Computed values

titanium orthosilicate (TiSiO₄) [F-43m, No. 216]
functional: mBEEF
formation enthalpy: -3.20 eV per atom

CdHg3O4 [Pm]
functional: r²SCAN+D3(BJ)
a: 3.476 angstrom
unit-cell edge length b: 5.242 angstrom
cell length c: 6.840 angstrom
density: 10.55 g/cm3
interaxial angle β in the conventional cell: 100.8 degrees

CoNiVSi₃ [I2₁2₁2₁, No. 24]
functional: r2SCAN
remark: doubtful: the gap is so narrow that the bands may be inverted
effective mass of electrons: 0.50 m0

LaIrPt [Imma]
functional: r2SCAN
formation enthalpy: -0.96 eV per atom

hexagonal close-packed titanium
functional: LDA
DOS near EF (about ±0.4 eV): 1.271 states/eV per atom

Ta₅Pt [Cmmm, No. 65]
functional: EAM (force field)
bulk modulus B0: 189 GPa

ordered Fe₃Al₀.₅Ga₀.₅Si₂ [I4/mmm, No. 139], under uniaxial strain of +3% in the [001] direction
functional: PET-MAD-S 1.6 (machine-learned potential)
remark: without LO-TO splitting
maximum zone-center phonon frequency (no LO-TO splitting): 425 cm⁻¹

TiRh₂Al₃ [P4/mmm, No. 123]
functional: HSE06
C33: 211.1 GPa
C44: 125.9 GPa
Voigt-Reuss-Hill Poisson ratio ν_VRH: 0.262
longitudinal acoustic velocity (polycrystalline average): 6.716 km/s
aggregate shear-wave velocity VS: 3.815 km/s
θD from the mean sound velocity: 523.0 K